Simulation summary

Within GGA-PBEsol, the band of the bend of OH bonded to Si (one mode per cell) at the reacting site after the step O-H* + Hf(OEt)4 → O-Hf(OEt)3* + EtOH on Q³ α-cristobalite SiO2(101) surface (4.9 SiOH nm⁻²) (lateral cell size 1.6 nm²) (remark: not checked against measurements; the product may have lower forms) is found to have an infrared intensity (per cell, field normal to the surface) of 0.0 km/mol.